Within HSE06, GeSi9C2 [Pmm2] is found to have a lowest zone-center optical phonon frequency (negative if imaginary) of 87.28 cm⁻¹.

Within vdW-DF2, MgGeN2 [Cm] is found to have a lowest zone-center optical phonon frequency (negative if imaginary) of 142.2 cm⁻¹.

Y2Sc2AlN5 [R3m] was studied in PET-OMat-S (machine-learned potential), where its lowest zone-center optical phonon frequency (negative if imaginary) equals 97.79 cm⁻¹.

Within PET-OMat-S (machine-learned potential), orthorhombic CsCuCdTe₂ (cesium copper cadmium telluride) [#67] is found to have a lowest zone-center optical phonon frequency (negative if imaginary) of -34.40 cm⁻¹.